Calculated properties

AgBi2O6Sb in R3, rhombohedral was studied in HSE06, where its theoretical least direct gap equals 3.99 eV, its theoretical band gap with spin-orbit coupling equals 3.27 eV and its theoretical least direct gap with spin-orbit coupling equals 3.43 eV.
Within HSE06, InLa5Te8 in I-4, tetragonal is found to have a theoretical least direct gap of 1.52 eV, a theoretical band gap with spin-orbit coupling of 1.10 eV and a theoretical least direct gap with spin-orbit coupling of 1.48 eV.
Within HSE06, Sr2BN2Br in R-3m is found to have a theoretical least direct gap of 4.02 eV and a theoretical band gap with spin-orbit coupling of 3.54 eV.
Within HSE06, In2Se6Ti3 in P-1, triclinic is found to have a theoretical least direct gap of 0.67 eV.
Within HSE06, As2CaCs3O8 in C2/m, monoclinic is found to have a theoretical least direct gap of 1.51 eV.
F7NbRb2 in C2/c, monoclinic was studied in r2SCAN, where its theoretical least direct gap equals 5.35 eV.
Within HSE06, F2FeS6 in P-1, triclinic is found to have a theoretical least direct gap of 2.43 eV.
Within HSE06, ordered InSb0.25As0.75 in P-43m, cubic is found to have a theoretical least direct gap of 0.21 eV and a theoretical band gap with spin-orbit coupling of 0.00 eV.
Within HSE06, RbOsSbO6 in Imma is found to have a theoretical least direct gap of 1.34 eV.
Within r2SCAN, bismuth titanate niobate in P2_1, monoclinic is found to have a theoretical least direct gap of 3.07 eV and a theoretical band gap with spin-orbit coupling of 2.74 eV. As measured, Bi3TiNbO9 (Cmc21) has a band gap of 3.1 eV.
HoI2Cl in C2/m was studied in HSE06 (remark: 4f levels left out), where its theoretical least direct gap equals 3.95 eV, its theoretical band gap with spin-orbit coupling equals 3.68 eV and its theoretical least direct gap with spin-orbit coupling equals 3.80 eV.
Within HSE06, Cd4ZnSe5 in R3m is found to have a theoretical least direct gap of 1.57 eV, a theoretical band gap with spin-orbit coupling of 1.43 eV and a theoretical least direct gap with spin-orbit coupling of 1.43 eV.